Computed values

SiO2 on Si(001) under 1.5% biaxial compression, O atom (bonded to 2 Si at 1.60 to 1.64 Å with an angle of 142°; 2.7 Å from the defect's centre; 1.7 Å into the Si from the interface) at interstitial O (charge 0; 0.1 Å into the Si from the interface) in a stack / HSE06 (remark: one small model of the interface) / IAO partial charge on O in the ground state -0.93 e
Ga₂O₃ in the amorphous phase, O atom (bonded to 3 Ga at 1.87 to 1.93 Å), pristine structure from quench run 7 / HSE06 on r2SCAN geometries (remark: such values missed their lab check; a learned potential made the glass) / nuclear quadrupole coupling constant C_Q of ¹⁷O 5.23 MHz
the reactant complex of the gas-phase insertion AlH(CH3)2 + SiHCl → AlH(SiHClCH3)(CH3), singlet / ωB97X-D3(BJ) / entropy minus the summed entropies of the isolated reactants, all at 1 bar and 298 K -168.0 J/(mol K) / d(Al–Cl) of the additional bond between the reactants 2.27 angstrom / MBO of the extra Al–Cl bond between the two reactants 0.65 / d(H–Si) of the additional bond between the reactants 1.63 angstrom / MBO of the extra H–Si bond between the two reactants 0.60 / Σq_Hirshfeld (atoms of reactant 1) 0.04 e
Ta transport along the coincidence interface of Mo(110) with TiN(111), Ti-terminated, 14:13 coincidence cell, rotation angle 0.8°, TiN strained by 0.2% and -2.7% / r2SCAN (remark: this method missed its lab check; an idealized interface) / solute segregation energy from the preferred site in bulk molybdenum (negative for binding) 0.08 eV
reaction Rh(C2H4)2(acac)* → Rh(C2H4)(acac)* + C2H4* on Rh(111) precovered with 10.2 H per nm², 1.57 nm² cell, acac: acetylacetonate / r2SCAN+rVV10//rev-vdW-DF2 (remark: the same calculation in rev-vdW-DF2 missed its lab check on clean surfaces' barriers; DFT didn't follow the whole path; the slab's lower magnetic state isn't used; the clean surface's value is doubtful; it binds differently on the clean surface) / transition-state energy relative to that on the clean surface, both referenced to the gas phase 0.56 eV
Nb on Mo's site beside F on S's site in free-standing monolayer 2H-MoS2 / r2SCAN+rVV10 (remark: such values missed their lab check) / (-/0) level relative to the valence band maximum 1.84 eV / (-/0) level's depth below the conduction band minimum -0.07 eV / absolute (0/-1) transition level (vacuum level = 0) -4.32 eV
splitting of surface-bound SiI₃OC(CH₃)(CHC(CH₃)(O)) into acac* and SiI₃* on the Co/Si-terminated (110) facet of CoSi₂, acac: acetylacetonate / harmonic transition-state theory on RPBE//rev-vdW-DF2 (remark: a lower path, on which other bonds change too, may exist) / log10(k_rev/s⁻¹) at 300 °C, per site at unit coverages -3.4 / log₁₀ of the surface reaction probability per collision from the gas phase at 300 °C -14.4
o-HfO₂ (Pca2₁, #29), carbon–carbon defect pair (C_O–C_O), charge +4, at a 4-fold site of O, C1 symmetry, local vibrational mode: the 3rd highest of 4 / r2SCAN (remark: its lab check passed, but had no case like this) / harmonic isotopic shift Δν of the doubly labelled ¹³C₂ defect relative to the ¹²C₂ defect -15.7 1/cm